Simulation summary

Cr3InMg2S8 (space group No. 166) by DFT-HSE06 (remark: not the ground state) => calculated widest gap near the Fermi level 2.256 eV, calculated gap between filled and empty levels 2.256 eV, largest spin moment on one atom 3.058 μB